At the LDA level, PbZnSeTe (space group P3m1) shows a CBM effective mass of 0.27 mₑ. According to r²SCAN, In4Al2P3As3 (space group R3) has a CBM effective mass of 0.11 mₑ. According to rVV10, a sheet of CaMgSbI (space group R-3m) (2 layers) has a CBM effective mass of 0.27 mₑ. At the r2SCAN+D3(BJ)-ATM level, BaVRuO6 (space group P312) (remark: not the ground state; doubtful) shows a CBM effective mass of 1.39 mₑ. According to WC, CsIBr (space group Cm) (remark: doubtful) has a CBM effective mass of 1.00 mₑ. According to rVV10, InSbSe (space group Pm) has a CBM effective mass of 0.58 mₑ. According to mBEEF, Y3Al3In2N8 (space group P2/m) has a CBM effective mass of 0.23 mₑ. At the rev-vdW-DF2 level, P8Se11S (space group P1) (remark: doubtful: it relaxed to a cell whose proportions differ from the given one's by over 8%) shows a CBM effective mass of 0.71 mₑ. At the PBEsol level, Ru4SbAs3S4 (space group P1) shows a CBM effective mass of 0.69 mₑ. According to PBEsol, Cd2SiGeP4 (space group I-4) has a CBM effective mass of 0.23 mₑ. According to r²SCAN, BaSI (space group C2/m) (remark: doubtful) has a CBM effective mass of 0.75 mₑ. According to LDA, Sn2Pb2GeSTe4 (space group Imm2) (remark: doubtful) has a CBM effective mass of 0.13 mₑ. According to PBEsol, Zn2SnSiP4 (space group C2) has a CBM effective mass of 0.38 mₑ. According to HSE06+D3, a sheet of Hf2ZrS3Se3 (space group P31m) (1 layer) has a CBM effective mass of 0.40 mₑ. According to r²SCAN, Zn5CdBe2S4Te4 (space group Cm) has a CBM effective mass of 0.19 mₑ. At the r²SCAN level, Cd3Zn5O8 (space group Pm) shows a CBM effective mass of 0.10 mₑ. According to vdW-DF, Cs4Mg2SnSi (space group Amm2) (remark: doubtful: the gap is so narrow that the bands may be inverted) has a CBM effective mass of 0.14 mₑ. At the r2SCAN+D3(BJ) level, an isolated sheet of RhTeBr (space group C2/m) (1 layer thick) shows a CBM effective mass of 0.38 mₑ. According to r²SCAN, In2Ga3P3S3 (space group Pmm2) has a CBM effective mass of 0.18 mₑ. According to r²SCAN, Cu2HfSSe2 (space group C2/m) has a CBM effective mass of 0.92 mₑ. At the PBEsol level, half-Heusler NbCoGe shows a CBM effective mass of 0.24 mₑ. At the AK13 level, PtTeSeS3 (space group P-1) shows a CBM effective mass of 0.49 mₑ. At the LDA level, SrCaPd2O6 (space group Amm2) shows a CBM effective mass of 1.08 mₑ. According to PBEsol, Al2SeSTe (space group Cc) (remark: doubtful) has a CBM effective mass of 0.39 mₑ.